compound & space group & case & method & remark & result \\
\hline
Zn2Cd4Se5Te & Cm, No. 8 & neutral Zn vacancy (next to 2 Se and 2 Te), supercell size: 36 atoms & MS0 & doubtful: the moment doesn't fit the electron count, so bands are partly filled on this k-mesh & cell spin magnetic moment 0.927 Bohr magnetons; largest local magnetic moment (spin contribution) 0.153 Bohr magnetons \\
NiIrCa2O6 & C2/m, No. 12 & Pd on the Ir site, substituted fraction x = 1/4 & r2SCAN+rVV10 & - & cell spin magnetic moment 13 Bohr magnetons; largest local magnetic moment (spin contribution) 1.618 Bohr magnetons \\
Ag3CuIn4Te8 & P-4 & Zr substituting for In (site 2 of 3), 1 in 8 & GAM & - & cell spin magnetic moment 0.927 Bohr magnetons; largest local magnetic moment (spin contribution) 0.556 Bohr magnetons \\
post-perovskite MgGeO3 & Cmcm, No. 63 & In on the Ge site, In doping level: 25% & r2SCAN+D3(BJ) & - & cell spin magnetic moment 1 Bohr magnetons; largest local magnetic moment (spin contribution) 0.216 Bohr magnetons \\
P2S5 & C2/c, No. 15 & Cl on the S site (site 2 of 3), substituted fraction x = 1/40 & LDA & - & cell spin magnetic moment 1 Bohr magnetons; largest local magnetic moment (spin contribution) 0.321 Bohr magnetons \\
La2S3 & C2/m, No. 12 & neutral S vacancy (site 2 of 2), supercell size: 30 atoms & r²SCAN & doubtful: the moment doesn't fit the electron count, so bands are partly filled on this k-mesh & cell spin magnetic moment 1.556 Bohr magnetons; largest local magnetic moment (spin contribution) 0.107 Bohr magnetons \\
Tl2PdBr4 & P4/mmm & neutral Br vacancy, 28-atom cell & r²SCAN & - & cell spin magnetic moment 1 Bohr magnetons; largest local magnetic moment (spin contribution) 0.631 Bohr magnetons \\
monoclinic VLaO4 & - & As on the O site (site 1 of 4), substituted fraction x = 1/16 & LDA+U & - & cell spin magnetic moment 1 Bohr magnetons; largest local magnetic moment (spin contribution) 0.304 Bohr magnetons \\
Cu2GeTe3 & Cm, No. 8 & vanadium on the Ge site, substituted fraction x = 1/5 & HSE06 & - & cell spin magnetic moment 1.952 Bohr magnetons; largest local magnetic moment (spin contribution) 2.126 Bohr magnetons \\
Al2CaO4 & P21/m, No. 11 & Ce on the Ca site, substituted fraction x = 1/4 & r²SCAN & - & cell spin magnetic moment 2 Bohr magnetons; largest local magnetic moment (spin contribution) 1.307 Bohr magnetons \\
AuNa3K2O4 & C2/m, No. 12 & Ca on the K site, substituted fraction x = 1/6 & SOGGA & doubtful: the moment doesn't fit the electron count, so bands are partly filled on this k-mesh & cell spin magnetic moment 0.521 Bohr magnetons; largest local magnetic moment (spin contribution) 0.094 Bohr magnetons \\
wolframite-type NiMoO4 & P2/c & Fe substituting for Mo, 1 in 4 & GGA-PBEsol & not the ground state; doubtful: the moment doesn't fit the electron count, so bands are partly filled on this k-mesh & cell spin magnetic moment 8.428 Bohr magnetons; largest local magnetic moment (spin contribution) 1.757 Bohr magnetons \\
Ni9Sc2Ba & R-3m, No. 166 & Lu on the Sc site, Lu doping level: 12.5% & r²SCAN & doubtful & cell spin magnetic moment 8.275 Bohr magnetons \\
UNaO4 & R-3m, No. 166 & neutral U vacancy, supercell size: 24 atoms & r2SCAN+SOC & - & cell spin magnetic moment 3.916 Bohr magnetons; largest local magnetic moment (spin contribution) 0.786 Bohr magnetons; highest atom-resolved orbital moment m_L in absolute value 0.019 Bohr magnetons \\
beta-Li3PO4 & - & N on the O site (site 3 of 3), substituted fraction x = 1/16 & r²SCAN & - & cell spin magnetic moment 1 Bohr magnetons; largest local magnetic moment (spin contribution) 0.562 Bohr magnetons \\
wolframite-type MoZnO4 & - & Ge on the Mo site, substituted fraction x = 1/4 & GGA-PBEsol & - & cell spin magnetic moment 2 Bohr magnetons; largest local magnetic moment (spin contribution) 0.431 Bohr magnetons \\
Li2O & Pnma, No. 62 & As on the O site, substituted fraction x = 1/16 & SCAN & - & cell spin magnetic moment 1 Bohr magnetons; largest local magnetic moment (spin contribution) 0.342 Bohr magnetons \\
LaCsTe2 & R-3m, No. 166 & neutral Te vacancy, supercell size: 28 atoms & TM & doubtful: the moment doesn't fit the electron count, so bands are partly filled on this k-mesh & cell spin magnetic moment 0.760 Bohr magnetons; largest local magnetic moment (spin contribution) 0.040 Bohr magnetons \\
wolframite-type VInO4 & - & Mn on the vanadium site, substituted fraction x = 1/4 & r²SCAN & - & cell spin magnetic moment 2.001 Bohr magnetons; largest local magnetic moment (spin contribution) 2.254 Bohr magnetons \\
wolframite-type MoMgO4 & P2/c, No. 13 & Sc on the Mg site, substituted fraction x = 1/4 & LDA & - & cell spin magnetic moment 0.964 Bohr magnetons; largest local magnetic moment (spin contribution) 0.322 Bohr magnetons \\
Zn6CdO7 & C2, No. 5 & N on the O site (site 1 of 4), N doping level: 14.3% & MS-PBEl & - & cell spin magnetic moment 1 Bohr magnetons; largest local magnetic moment (spin contribution) 0.463 Bohr magnetons \\
AcHgO6I & P312 & neutral I interstitial, 27-atom cell & PBEsol+SOC & doubtful: the moment doesn't fit the electron count, so bands are partly filled on this k-mesh & cell spin magnetic moment 0.817 Bohr magnetons; largest local magnetic moment (spin contribution) 0.289 Bohr magnetons; highest atom-resolved orbital moment m_L in absolute value 0.034 Bohr magnetons \\
GeS2 & I-42d, No. 122 & Zn on the Ge site, substituted fraction x = 1/10 & LDA & - & cell spin magnetic moment 1.917 Bohr magnetons; largest local magnetic moment (spin contribution) 0.167 Bohr magnetons \\
Cs3PdH5 & P4/mbm & neutral Cs vacancy (10-fold site), 36-atom cell & HSE06 & doubtful & cell spin magnetic moment 1 Bohr magnetons \\